Computed values

Within LDA, trigonal Ba3Ta2CrO9 (P-3m1, No. 164) (+2% axial strain in the [0001] direction) is found to have a density of states within about 0.4 eV of the Fermi energy of 0.159 states/eV per atom, a spin polarization near the Fermi level of -62.97 % and a largest single-site spin moment (m_max) of 1.911 μ_B.
tetragonal Ti3NbRu2 (P4/mmm, No. 123) was studied in LDA, where its ΔHf equals -0.5 eV/atom.
Within HSE, Ag3Cu3Ga2 (Pmmm) is found to have a ΔHf of 0.0 eV/atom.
orthorhombic Mn2Co3NiAu2N (Fmm2, No. 42) (biaxially strained by -2.25% in the (001) plane, cell otherwise fixed) was studied in PBEsol+DMFT, where its highest long-lived on-site d-electron moment in the paramagnetic (PM) phase equals 3.451 μ_B and its largest equal-time local magnetic moment of any d shell equals 3.638 μ_B.